First-principles data

monoclinic gadolinium bismuth sulfide (GdBiS3) (#8) was studied in LC-ωPBE, where its max. atomic spin moment m_s equals 6.819 μB. The neutral point defect Ga_Ti (11-fold site) in tetragonal titanium gallium silicide (Ti5GaSi2) (#140) (32-atom supercell, elemental reference states) was studied in r²SCAN+D3(BJ)-ATM, where its energy of formation equals 1.23 eV.